Calculated properties

Within PET-MAD-S 1.6 (machine-learned potential), Ni3Sn4 [C2/m] (+0.5% uniaxial deformation along [010]) is found to have a ΔE vs. the undeformed cell of 0.128 meV per atom and an applied uniaxial stress (σ > 0 for tension) of 0.490 GPa.
CuPt-ordered Ga2PAs [R3m] (uniaxially strained by +3% along [0001], zero transverse strain) was studied in GFN1-xTB (tight binding), where its ΔE vs. the undeformed cell equals 7.484 meV per atom and its applied uniaxial stress (σ > 0 for tension) equals 3.344 GPa.
Within PBEsol, Hg2SeTe [R3m] (+2% (10-10) biaxial strain) is found to have a ΔE vs. the undeformed cell of 4.651 meV per atom and a half-trace of the in-plane stress tensor (compression negative) of 1.208 GPa.
CsBa2PI2 [P-6m2] ([0001]–[11-20] shear strain: +2.25%) was studied in MACE-MPA-0 (machine-learned potential), where its ΔE vs. the undeformed cell equals 0.554 meV per atom and its stress in shear equals 0.200 GPa.
CdGeS2 [I4/mcm] (+1.2% (001) biaxial strain) was studied in revTPSS (remark: doubtful: it includes the strain energy of another functional's geometry), where its ΔE vs. the undeformed cell equals -0.542 meV per atom.
Within PET-OMat-S (machine-learned potential), SiO2 (silica) [Cc] (+3% uniaxial deformation along [010]) is found to have a ΔE vs. the undeformed cell of 1.473 meV per atom and an applied uniaxial stress (σ > 0 for tension) of 1.097 GPa.
beta-indium monoselenide (+0.5% (0001) biaxial strain) was studied in MACE-MPA-0+D3(BJ) (machine-learned potential), where its ΔE vs. the undeformed cell equals 0.405 meV per atom and its half-trace of the in-plane stress tensor (compression negative) equals 0.420 GPa.
Within SevenNet-l3i5 (machine-learned potential), V2InC [P6_3/mmc] (+3% (0001) biaxial strain) is found to have a ΔE vs. the undeformed cell of 16.52 meV per atom and a half-trace of the in-plane stress tensor (compression negative) of 6.259 GPa.
BaLiAgGeSe4 [I-4] (uniaxially strained by +3% along [001], zero transverse strain) was studied in r2SCAN, where its ΔE vs. the undeformed cell equals 3.088 meV per atom and its applied uniaxial stress (σ > 0 for tension) equals 1.201 GPa.
MgZnO2 [R-3m] (+2% (0001) biaxial strain) was studied in PBE, where its ΔE vs. the undeformed cell equals 7.718 meV per atom and its half-trace of the in-plane stress tensor (compression negative) equals 6.325 GPa.
Within MACE-MPA-0 (machine-learned potential), TiHfCN [R3m] (+2.4% uniaxial deformation along [1-100]) is found to have a ΔE vs. the undeformed cell of 8.159 meV per atom and an applied uniaxial stress (σ > 0 for tension) of 9.821 GPa.
PbSi6C7 [R3m] (-1.5% biaxial strain in the (0001) plane, other dimensions held) was studied in PET-MAD-S 1.6 (machine-learned potential), where its ΔE vs. the undeformed cell equals 7.995 meV per atom and its half-trace of the in-plane stress tensor (compression negative) equals -7.740 GPa.